DFT results

r2SCAN on HSE06 geometries gives the Cu–C complex (Cuᵢ–C_O) in α-quartz silicon(IV) oxide (charge 0, spin 1/2, about C1 symmetry, nucleus: O with 2 Si at 1.61 to 1.63 Å, 3.71 Å from the atom with the most spin) (remark: in a test radical the isotropic part was over 25% off the all-electron value) an isotropic hyperfine parameter a for ¹⁷O of -5.51 MHz and an axial component of the ¹⁷O hyperfine tensor, (A∥ − A_iso)/2 of -0.94 MHz.
r2SCAN on HSE06 geometries predicts that an interstitial B atom (Bᵢ) in baddeleyite-type hafnium(IV) oxide (charge -2, spin 1/2, about C1 symmetry, nucleus: O with 4 Hf at 2.12 to 2.27 Å, 2.64 Å from the atom with the most spin) (remark: this charge is never the stable one; in a test radical the isotropic part was over 25% off the all-electron value) has an isotropic hyperfine parameter a for ¹⁷O of -46.2 MHz and an axial component of the ¹⁷O hyperfine tensor, (A∥ − A_iso)/2 of -9.19 MHz.